Formula, Symmetry, System, Method, Lattice parameter a [angstrom], Cell length c [angstrom], Crystal density [g/cm^3], avg. NN distance rNN [angstrom], Shortest bond length from Si to its first coordination sphere [angstrom], Maximum first-shell Si–neighbour separation r_max [angstrom]
hexagonal AgBSi, P6_3/mmc, at 2.5 GPa, DFT (PBEsol), 3.415, 7.990, 6.042, 2.250, 1.971, 1.971